[rev-vdW-DF2] As3P [R-3m]: mean atomic volume = 20.9 Å³/atom
[GGA-PBE] intermetallic NiAgIn4 [I422]: mean atomic volume = 21.1 Å³/atom
[GFN1-xTB (tight binding)] ordered AlP0.5As0.5 [P3m1]: mean atomic volume = 21.4 Å³/atom
[r²SCAN] HfSnO4 (hafnium tin oxide) [C2/m]: mean atomic volume = 13.8 Å³/atom
[r2SCAN+D3(BJ)] NbWS4 (niobium tungsten sulfide) [Pmma]: mean atomic volume = 18.7 Å³/atom
[DFT-LDA] normal spinel magnesium orthostannate: mean atomic volume = 11.0 Å³/atom
[r²SCAN] TaCu3SeS3 [R3m]: mean atomic volume = 21.2 Å³/atom
[GGA-PBEsol] W2CrMoO12 (tungsten chromium molybdenum oxide) [Amm2]: mean atomic volume = 13.6 Å³/atom
[MACE-MPA-0 (machine-learned potential)] intermetallic AuCuSn2 [Imm2]: mean atomic volume = 21.7 Å³/atom
[GGA-PBEsol] Ga3As2Sb [I-4m2]: mean atomic volume = 24.6 Å³/atom
[GGA-PBEsol] W2MoSiGe5 [C2]: mean atomic volume = 14.6 Å³/atom
[PET-MAD-S 1.6 (machine-learned potential)] ordered SiS0.25Se1.75 [C2]: mean atomic volume = 25.7 Å³/atom